DFT results

With r²SCAN+D3(BJ), we obtain for a free-standing 2D crystal of monoclinic AsS₂ (#5) (2 monolayers) an electron band mass of 1.33 m0. With SCAN+rVV10, we obtain for monoclinic MgCd₃S₂Te₂ (#8) an electron band mass of 0.13 m0.